Calculated properties

amorphous InGaZnO4, O atom (bonded to 2 In and 1 Ga; 1.80 Å from the defect) at interstitial H (charge +1; as a hydroxyl; nearest metals In at 2.5 Å, In at 2.7 Å, In at 2.7 Å, Ga at 2.7 Å and Ga at 2.8 Å) by r²SCAN (remark: such values missed their lab check; a learned potential made the glass) → ¹⁷O quadrupolar coupling constant C_Q 3.09 MHz, electric-field-gradient (EFG) asymmetry η 0.29
a-In–Ga–Zn–O with cation ratio In:Ga:Zn = 3:1:1, O atom (bonded to 2 In, 1 Ga and 1 Zn; 2.59 Å from the defect) at an O vacancy holding one H (charge -1; as H on metal; the missing O was bonded to 3 In and 1 Ga; nearest metals Ga at 1.7 Å, In at 2.4 Å, In at 2.6 Å, In at 2.9 Å and In at 3.4 Å) by LAK on r2SCAN geometries (remark: such values missed their lab check; a learned potential made the glass; it may ionize in a larger cell; metals trap two of the electrons, and in HSE06 such forms are almost never as stable as charge +1; includes a lasting rearrangement of the glass) → ¹⁷O quadrupolar coupling constant C_Q 1.97 MHz
amorphous In-Ga-Zn oxide (In:Ga:Zn = 1:1:4), O atom (neighbours Ga at 1.85 Å (which has 4 O), Ga at 1.88 Å (3 O), Zn at 2.01 Å (5 O); 2.78 Å from the defect) at an O vacancy (charge 0; the missing O was bonded to 1 In, 1 Ga and 1 Zn; nearest metals Ga at 1.4 Å, In at 1.8 Å, Zn at 2.5 Å, In at 3.5 Å and In at 3.5 Å) by HSE06 on r2SCAN geometries (remark: such values missed their lab check; a learned potential made the glass) → ¹⁷O quadrupolar coupling constant C_Q -4.56 MHz, electric-field-gradient (EFG) asymmetry η 0.74
amorphous Ga-Zn-O with Ga:Zn = 5:1, O atom (bonded to 3 Ga; 2.48 Å from the defect) at interstitial H (charge -1; as H on metal; nearest metals Ga at 1.7 Å, Ga at 2.0 Å, Ga at 2.5 Å, Zn at 2.9 Å and Ga at 3.1 Å) by LAK on r2SCAN geometries (remark: such values missed their lab check; a learned potential made the glass; usually not the lowest form at this charge) → ¹⁷O quadrupolar coupling constant C_Q 5.61 MHz
a-In–Ga–Zn–O with cation ratio In:Ga:Zn = 2:2:1, O atom (of a hydroxyl; neighbours Ga at 1.92 Å (which has 5 O), In at 2.29 Å (6 O), In at 2.43 Å (5 O); H at 1.004 Å; 1.0 Å from the defect) at interstitial H (charge -1; as a hydroxyl; nearest metals Ga at 2.4 Å, Zn at 2.6 Å, Zn at 2.6 Å, In at 2.8 Å and Ga at 2.9 Å) by LAK on r2SCAN geometries (remark: such values missed their lab check; a learned potential made the glass; it may ionize in a larger cell; metals trap two of the electrons, and in HSE06 such forms are almost never as stable as charge +1; the sign means little, as η is near 1) → ¹⁷O quadrupolar coupling constant C_Q -4.31 MHz, electric-field-gradient (EFG) asymmetry η 0.86